First-principles data

* CuB₂C₈N₈, atomically thin sheet: LDA largest spin moment on one atom 0.648 μB
* Bi₂MnMgS₄Br₂(010) slab (C2/m), 7.8 Å thick layer: HSE06 (remark: not the ground state) largest spin moment on one atom 4.542 μB
* AlGa₃PAs₃ (P3m1), V_Ga⁰ (next to 3 As and 1 P), supercell size: 32 atoms: PBEsol+D3 largest spin moment on one atom 0.447 μB
* VTiO₄(001) slab (C2/m), 12.3 Å thick layer: HSE06 largest spin moment on one atom 0.777 μB
* VKS₂O₈ (R3̄): LDA largest spin moment on one atom 2.033 μB
* MnUO₄ (Imma): PBEsol largest spin moment on one atom 4.114 μB
* H₆CoN₂Cl₂ (Imma): WC largest spin moment on one atom 0.859 μB
* TlNiGaF6 (P312), (11-20) surface, 7.8 Å film: PBEsol largest spin moment on one atom 1.671 μB
* RbCuMnS2 (I-4m2): r2SCAN largest spin moment on one atom 4.268 μB
* MnRhCl6 (C2), sheet, 2 layers: r2SCAN largest spin moment on one atom 3.849 μB
* Pt₃MnO₈, V_Pt⁰ in a sheet, supercell size: 36 atoms: HISS (remark: not the ground state; doubtful) largest spin moment on one atom 2.951 μB
* CuBa₂P₂O₈(001) slab (C2/m), 19.8 Å thick layer: HISS (remark: not the ground state) largest spin moment on one atom 0.800 μB
* VIn₂ZnO₆ (P1): AK13 largest spin moment on one atom 1.074 μB
* ReRb₂Br₆ (Fm3̄m): r2SCAN (remark: not the ground state) largest spin moment on one atom 2.203 μB
* BiRhBaO₆ (P312): vdW-DF2 largest spin moment on one atom 1.005 μB
* AlCo₂Ir(110) slab (P4/mmm), 5.5 Å thick layer: PBEsol largest spin moment on one atom 0.626 μB
* SiO₂ (P6₃22), Be_Si, substitution level 1/12: r2SCAN+rVV10 (remark: doubtful: the cell's symmetry or starting geometry may have kept it from a lower structure) largest spin moment on one atom 0.375 μB
* OsScCa₂O₆(010) slab (P2₁/c), 8.4 Å thick layer: r2SCAN+D3(BJ)-ATM (remark: not the ground state) largest spin moment on one atom 1.580 μB
* VSe₂ (P6̄m2): SCAN+rVV10 largest spin moment on one atom 1.141 μB
* CuHgF5 (P-1): LDA (remark: doubtful: the run may have ended in a false, metastable or unconverged electronic or spin state) largest spin moment on one atom 0.000 μB
* SrCu3O4 (Cmmm): BEEF-vdW (remark: doubtful: the moment doesn't fit the electron count, so bands are partly filled on this k-mesh) largest spin moment on one atom 0.341 μB
* MnLiF₄ (P2₁/c): HISS largest spin moment on one atom 3.465 μB
* Ba4Pd8SbS15 (Cm): PBEsol largest spin moment on one atom 0.227 μB
* Al₂CoTeO₈ (Cmmm): r2SCAN largest spin moment on one atom 0.655 μB